Computed values

Br2(ads) on Si-terminated MoSi2(112), tetragonal phase / rev-vdW-DF2 (remark: this method missed its lab check) / adsorption energy, with more negative values meaning stronger binding -1.44 eV / formation energy w.r.t. HBr(g) + H2(g) -0.55 eV
hydrogen-covered (000-1) face of 4H-SiC with bilayer-high surface steps, reaction SiH2Cl2(g) + H* → SiH2Cl* + HCl(g) (exchange with a surface group; the two bonds swap partners) at a surface Si atom at a step's edge, slab model with a 2.62 nm² lateral cell / r2SCAN+rVV10 / zero-point vibrational contribution to the activation energy out of the adsorbed precursor state -0.09 eV / ZPE correction to the transition state energy, referenced to the separated reactants -0.08 eV / ΔZPE_ads before reaction 0.01 eV / change in the reaction energy on including ZPE, for separated reactants going to separated products -0.07 eV
Mo((CH3)3CN)2(N(CH3)2)2 adsorbed on Mo(110) / optB88-vdW//rev-vdW-DF2 (remark: the same calculation in rev-vdW-DF2 missed its lab check) / adsorption energy, with more negative values meaning stronger binding -4.69 eV / formation energy (reference phases: Mo(s), CH4(g), NH3(g), H2(g)) 5.44 eV
the reaction MoNCl2* → MoCl2* + N* on Mo/N-terminated β-Mo2N(001) / harmonic transition-state theory on RPBE//rev-vdW-DF2 (remark: the saddle has no imaginary mode on a rigid slab; an earlier saddle may be higher) / log10 of the forward rate constant in s⁻¹ at 200 °C -1.4 / log10 of the forward rate constant in s⁻¹ at 300 °C 1.1 / log10 of the forward rate constant in s⁻¹ at 400 °C 3.0 / log10 of the reverse rate constant in s⁻¹ at 300 °C, per site at unit coverages 1.8